formula	space group	theory	result
Be3Ni2Lu	#191	r2SCAN	mean Bader basin volume (Lu) 14.1 Å³; mean Bader basin volume (Ni) 22.3 Å³; mean Bader basin volume (Be) 3.8 Å³
Gd3O4Cl	Cmcm	r2SCAN	energy above hull 8 meV/atom; cohesive energy 6.68 eV/atom; density 6.68 g/cm³
Pd3Sr2P3	#71	r2SCAN	electrons per atom (filled shells, Pd 4d) 9.3; band centre from the Fermi level (filled shells, Pd 4d) -3.24 eV; electrons per atom (filled shells, P 3p) 4.0; band centre from the Fermi level (filled shells, P 3p) -3.71 eV
MnBaGe2Cl8	#2	HSE06	calculated band gap 3.84 eV
AgCs2SbCl6 double perovskite	-	r²SCAN+rVV10	electrons per atom (filled shells, Sb 5p) 2.0; electrons per atom (filled shells, Cl 3p) 5.6; band centre from the valence band top (filled shells, Cl 3p) -3.37 eV
VNpKCl6	#163	r²SCAN+U	band centre from the valence band top (filled shells, V 3d) -0.90 eV; electrons per atom (filled shells, Cl 3p) 5.5; band centre from the valence band top (filled shells, Cl 3p) -3.42 eV
NbP2S6	#1	r²SCAN+rVV10	gap slope with pressure -48.5 meV/GPa; calculated gap slope with log volume 0.98 eV; calculated least direct gap slope with log volume 0.27 eV; log moment slope with log volume 0.22; hydrostatic bulk modulus 20.2 GPa
CdNiTh	#63	r2SCAN	resistivity times mean free path along worst axis 35.6 ×10⁻¹⁶ Ω m²
InTlK2Cl4	#10	r²SCAN+SOC	valence spin splitting 0.00 meV; valence spin splitting coefficient α 0.00 eV Å; conduction spin splitting 0.00 meV; conduction spin splitting coefficient α 0.00 eV Å
Zr3Ru	P4/mmm	r2SCAN	absorption of a small sphere in water (400 to 700 nm) 12 μm²/μm³; absorption of a small sphere in water (700 to 1350 nm) 5.2 μm²/μm³
Y3PdAu2	P4/mmm	r2SCAN	volume 22.5 Å³/atom
C14H12ClNO2	#2	r²SCAN+rVV10 shifted to the HSE06 gap	refractive index at 589 nm (at 32° from c) 1.61; refractive index at 589 nm (at 9° from a) 1.95; refractive index at 589 nm (at 45° from b) 2.15